DFT results

At the transition-state theory on rev-vdW-DF2//r2SCAN+rVV10 level, MoO2Cl2 adsorbed on a full inhibitor layer of (dimethylamino)trimethylsilane (bound by SiMe3(NMe2) + H* → SiC3H9* + C2H7N; 2.8 per nm²), less one molecule per cell, on amorphous SiO2 with 4.1 OH/nm² (1.45 nm² surface unit cell, gas-phase pressure of 10 Pa) (remark: not checked against measurements; one patch of a glass that a learned potential made; the slab has a lower form; with estimated vibrations) shows a common logarithm of the fraction of sites occupied by the intact molecule at equilibrium at 400 °C, disregarding reactions of -10.5.